Crystal & Space group & Functional & Remark & Maximum zone-center phonon frequency (no LO-TO splitting) [1/cm] \\
\hline
NaCaP & F-43m & DFT (PBEsol) & without LO-TO splitting & 233 \\
GeTiTe3 & R-3, rhombohedral & DFT-LDA & without LO-TO splitting & 282 \\